Computed values

- CrSbS₃, nanosheet, -2.4% in-plane biaxial strain: WC (remark: doubtful) work function 5.15 eV
- cubic SrTiO3 (Pm-3m), +4.5% biaxial strain in the (001) plane, other dimensions held: DFT-PBE strain energy E_s 54.79 meV/atom, average in-plane stress (tensile positive) 14.20 GPa
- monoclinic Si₇Ge₄Sn₃ (Cm), under biaxial strain of +3.6% in the (010) plane, other dimensions fixed: GFN1-xTB (tight binding) strain energy E_s 30.98 meV/atom, average in-plane stress (tensile positive) 5.063 GPa
- tetragonal Hf₂N (P4₂/mnm), biaxially strained by +0.75% in the (001) plane: PET-MAD-S 1.6 (machine-learned potential) strain energy E_s 2.098 meV/atom, average in-plane stress (tensile positive) 2.905 GPa
- CaLa2FeO6 (R-3), +0.5% uniaxial strain along [0001]: DFT-PBEsol average Poisson strain -0.137 %
- orthorhombic NiTlMnO₄ (Imma): DFT-r2SCAN magnetic moment per atom 0.27 μB/atom
- ZrNbRu2Si2 (Pm), at 6 GPa: revTPSS electronic DOS in a window of about ±0.4 eV centered on the Fermi energy 0.600 states/eV per atom
- CdZn2Te3 (C2221): bond-order (force field) (remark: without LO-TO splitting) highest-frequency Γ mode without LO–TO splitting 239 cm-1